First-principles data

Crystal & Symmetry & System & Functional & Remark & Result \\
\hline
Al & Fm-3m & under a constant hydrostatic pressure of 4 GPa, in tension along [100], other stresses relaxed, stress and strain counted from the hydrostatic state & DFT-r2SCAN & past the first instability in r2SCAN & lateral strain normal to both the tensile axis and [010] at 20% elongation -3.7 %; lateral strain normal to both the tensile axis and [010] at 22.5% elongation -3.9 %; lateral strain normal to both the tensile axis and [010] at 25% elongation -4.1 %; lateral strain normal to both the tensile axis and [010] at 27.5% elongation -4.3 %; lateral strain normal to both the tensile axis and [010] at 30% elongation -4.5 %; lateral strain normal to both the tensile axis and [010] at 32.5% elongation -4.7 % \\
Si & Fd-3m & under a constant hydrostatic tension of 2 GPa, in tension along [111], other stresses relaxed, stress and strain counted from the hydrostatic state & DFT-r2SCAN & - & lateral strain ε$_{lat}$ parallel to [1-10] at 1% axial extension -0.1 %; lateral strain ε$_{lat}$ parallel to [1-10] at 2.5% axial extension -0.4 %; lateral strain ε$_{lat}$ parallel to [1-10] at 5% axial extension -0.6 %; lateral strain ε$_{lat}$ parallel to [1-10] at 7.5% axial extension -0.9 %; lateral strain ε$_{lat}$ parallel to [1-10] at 10% axial extension -1.0 %; lateral strain ε$_{lat}$ parallel to [1-10] at 12.5% axial extension -1.1 % \\
W & Im-3m & in compression along [111], other stresses relaxed & DFT-r2SCAN & past the first instability in r2SCAN & transverse strain perpendicular to the loading direction and to [1-10] at 30% compressive strain 12.7 % \\
Ta & Im-3m & under a constant hydrostatic tension of 2 GPa, in tension along [111], other stresses relaxed, stress and strain counted from the hydrostatic state & DFT-r2SCAN & the structure may change to another form before the highest stress; past the first instability in r2SCAN & lateral strain normal to both the tensile axis and [1-10] at 20% elongation -5.7 %; lateral strain normal to both the tensile axis and [1-10] at 22.5% elongation -6.1 %; lateral strain normal to both the tensile axis and [1-10] at 25% elongation -6.5 %; lateral strain normal to both the tensile axis and [1-10] at 27.5% elongation -7.0 %; lateral strain normal to both the tensile axis and [1-10] at 30% elongation -7.4 %; lateral strain normal to both the tensile axis and [1-10] at 32.5% elongation -7.8 % \\